Simulation summary

Compound & Symmetry & System & Functional & Remark & C_Q(⁶⁹Ga) [MHz] & η & Atomic spin population (Voronoi partitioning) [electrons] & Spin-up minus spin-down s occupation in the atom's PAW sphere [electrons] & Local p-channel spin population (PAW-sphere projection) [electrons] & d-projected spin magnetization within the atom's PAW sphere [electrons] \\
\hline
wurtzite GaN & P63mc & Zn on Ga's site next to a vacancy of N, charge +1, spin 1/2, about Cs symmetry, nucleus: Ga with 3 N at 1.89 Å, 3.51 Å from the atom with the most spin & HSE06 & this charge is never the stable one & 87.7 & 0.03 & 0.144 & 0.002 & 0.034 & 0.007 \\